## TiPtRu2 intermetallic [P4/mmm]
DFT-r2SCAN results
density of states within about 0.2 eV of the Fermi level: 0.986 states/eV per atom
mean Fermi velocity: 4.248 10⁵ m/s
Drude plasma energy (mean over directions): 6.478 eV
Drude plasma energy (in the basal plane): 6.680 eV
Drude plasma energy (along c): 6.054 eV
resistivity times mean free path, ρλ (mean over directions): 6.066 10⁻¹⁶ Ω m²

## tin phosphide Sn3P4 [P-43m], on the lattice of Ge3P4
DFT-PBEsol results
density of states within about 0.2 eV of the Fermi level: 0.122 states/eV per atom

## Ti2InAl intermetallic [P4/mmm]
DFT-PBEsol results
density of states within about 0.2 eV of the Fermi level: 0.845 states/eV per atom
mean Fermi velocity: 3.067 10⁵ m/s
shear modulus (Hill average): 66.17 GPa
Young's modulus (Hill average): 166.4 GPa
elastic constant C11: 213.3 GPa
elastic constant C12: 57.94 GPa

## AgInSn intermetallic [P42/mmc]
DFT-PBEsol results
density of states within about 0.2 eV of the Fermi level: 0.372 states/eV per atom
Drude plasma energy (mean over directions): 7.376 eV
Drude plasma energy (in the basal plane): 7.502 eV
Drude plasma energy (along c): 7.116 eV
resistivity times mean free path, ρλ (mean over directions): 10.71 10⁻¹⁶ Ω m²
resistivity times mean free path, ρλ (in the basal plane): 10.40 10⁻¹⁶ Ω m²

## barium gallium silicide Ba2Ga3Si [P-6m2]
optPBE-vdW results
density of states within about 0.2 eV of the Fermi level: 0.632 states/eV per atom

## Y2NBi [P4/nmm]
DFT-HSE06 results
density of states within about 0.2 eV of the Fermi level: 0.048 states/eV per atom
shear modulus (Hill average): 26.51 GPa
Young's modulus (Hill average): 71.33 GPa
elastic constant C11: 121.6 GPa
elastic constant C12: 115.5 GPa
elastic constant C13: 24.16 GPa

## HfTi2In intermetallic [Pmmm]
DFT-PBEsol results
density of states within about 0.2 eV of the Fermi level: 1.318 states/eV per atom
mean Fermi velocity: 2.222 10⁵ m/s
shear modulus (Hill average): 45.10 GPa
Young's modulus (Hill average): 118.8 GPa
Drude plasma energy (mean over directions): 3.858 eV
resistivity times mean free path, ρλ (mean over directions): 10.39 10⁻¹⁶ Ω m²

## Ga2Al2N3P [P3m1], +0.8% uniaxial strain along [1-100]
DFT-r2SCAN results
density of states within about 0.2 eV of the Fermi level: 0.038 states/eV per atom
energy relative to the unstrained cell: 0.598 meV/atom
uniaxial stress, positive in tension: 1.877 GPa

## beta-NiAl, +1% uniaxial strain along [110]
revTPSS results
density of states within about 0.2 eV of the Fermi level: 0.415 states/eV per atom
mean Fermi velocity: 6.973 10⁵ m/s
energy relative to the unstrained cell: 0.955 meV/atom
uniaxial stress, positive in tension: 2.669 GPa

## SrAuSb [P-6m2], +1.6% uniaxial strain along [11-20]
DFT-r2SCAN results
density of states within about 0.2 eV of the Fermi level: 0.106 states/eV per atom
energy relative to the unstrained cell: 2.203 meV/atom
uniaxial stress, positive in tension: 1.593 GPa

## titanium rhodium arsenide TiRhAs [P-62m]
DFT-PBEsol results
density of states within about 0.2 eV of the Fermi level: 0.608 states/eV per atom
shear modulus (Hill average): 80.16 GPa
Young's modulus (Hill average): 211.9 GPa
elastic constant C11: 311.0 GPa
elastic constant C12: 153.4 GPa
elastic constant C13: 146.2 GPa

## LaAgPdIn intermetallic [R3m]
DFT-r2SCAN results
density of states within about 0.2 eV of the Fermi level: 0.747 states/eV per atom
mean Fermi velocity: 3.982 10⁵ m/s
Drude plasma energy (mean over directions): 4.403 eV
Drude plasma energy (in the basal plane): 5.112 eV
Drude plasma energy (along c): 2.427 eV
resistivity times mean free path, ρλ (mean over directions): 12.86 10⁻¹⁶ Ω m²

## Ta3IrGa5 intermetallic [P-62m]
DFT-PBEsol results
density of states within about 0.2 eV of the Fermi level: 0.685 states/eV per atom

## Mo7Ir [Pm-3], on the lattice of Ta7Ir
DFT-PBEsol results
remark: doubtful
density of states within about 0.2 eV of the Fermi level: 0.849 states/eV per atom

## titanium iridium silicide TiIrSi2 [Pmn21]
DFT-r2SCAN results
density of states within about 0.2 eV of the Fermi level: 0.469 states/eV per atom

## NbW3 intermetallic [Immm]
DFT-PBEsol results
density of states within about 0.2 eV of the Fermi level: 0.394 states/eV per atom
mean Fermi velocity: 7.837 10⁵ m/s
shear modulus (Hill average): 128.9 GPa
Young's modulus (Hill average): 336.2 GPa
Poisson's ratio (Hill average): 0.304
longitudinal speed of sound in a polycrystal: 5.244 km/s

## scandium rhodium copper silicide ScRhCuSi2 [I-4m2]
revTPSS results
density of states within about 0.2 eV of the Fermi level: 0.627 states/eV per atom

## vanadium nitride V3N [P6322], on the lattice of Fe3N
rMS-RPBEl results
density of states within about 0.2 eV of the Fermi level: 1.149 states/eV per atom

## CaLuZn intermetallic [I4mm]
r2SCAN+SOC results
density of states within about 0.2 eV of the Fermi level: 0.706 states/eV per atom
mean Fermi velocity: 3.750 10⁵ m/s

## BaRhZn2 intermetallic [R3m]
DFT-HSE06 results
density of states within about 0.2 eV of the Fermi level: 0.442 states/eV per atom
mean Fermi velocity: 4.489 10⁵ m/s

## La2PdCu intermetallic [Amm2]
DFT (LDA) results
density of states within about 0.2 eV of the Fermi level: 1.025 states/eV per atom
mean Fermi velocity: 2.870 10⁵ m/s

## MgLa2InN [P4/mmm]
DFT-r2SCAN results
density of states within about 0.2 eV of the Fermi level: 0.268 states/eV per atom

## Nb3Ru intermetallic [Pm-3n]
AM05 results
density of states within about 0.2 eV of the Fermi level: 0.721 states/eV per atom

## Mn6SiGe2 [P-62m]
DFT-PBEsol results
density of states within about 0.2 eV of the Fermi level: 0.812 states/eV per atom
spin polarisation near the Fermi level: -7.05 %
shear modulus (Hill average): 55.81 GPa
Young's modulus (Hill average): 144.1 GPa
elastic constant C11: 236.9 GPa
elastic constant C12: 94.82 GPa

## magnesium platinum aluminum germanide Mg3PtAl3Ge2 [P-62m]
r2SCAN+rVV10 results
density of states within about 0.2 eV of the Fermi level: 0.187 states/eV per atom

## Ge3SnTe4 [I-42m], on the lattice of Cd3SnTe4
DFT (LDA) results
density of states within about 0.2 eV of the Fermi level: 0.311 states/eV per atom

## RuCoNiAl3 intermetallic [P4mm], +2% biaxial strain in the (001) plane
DFT (LDA) results
density of states within about 0.2 eV of the Fermi level: 0.414 states/eV per atom
energy relative to the unstrained cell: 10.28 meV/atom
mean in-plane stress, positive in tension: 6.814 GPa

## titanium iridium germanide Ti3Ir2Ge3 [P-62m]
DFT-PBEsol results
density of states within about 0.2 eV of the Fermi level: 0.731 states/eV per atom

## SrHfAu2 intermetallic [P4/mmm], on the lattice of SrHfPd2
DFT-PBEsol results
density of states within about 0.2 eV of the Fermi level: 0.781 states/eV per atom

## Nb3Co intermetallic [Pm-3n]
MN12-SX results
density of states within about 0.2 eV of the Fermi level: 0.394 states/eV per atom

## BeAg2GeTe4 [I-42m], on the lattice of BeAg2SnTe4
DFT-PBEsol results
density of states within about 0.2 eV of the Fermi level: 0.317 states/eV per atom

## strontium silver gallium germanide SrAg2GaGe [I4mm]
DFT-r2SCAN results
density of states within about 0.2 eV of the Fermi level: 0.377 states/eV per atom
shear modulus (Hill average): 31.45 GPa
Young's modulus (Hill average): 81.53 GPa
elastic constant C11: 118.9 GPa
elastic constant C12: 20.84 GPa
elastic constant C13: 54.37 GPa